First-principles data

Sn(NMe2)4 adsorbed on bare Rh(111), non-dissociative adsorption, θ = 1.01 nm⁻² by rev-vdW-DF2 (remark: partly dissociated, with a bond stretched by over 18%; at best metastable, as a reacted form is lower in r2SCAN+rVV10) => shortest Sn(adsorbate)-Rh(surface) bond length 2.74 Å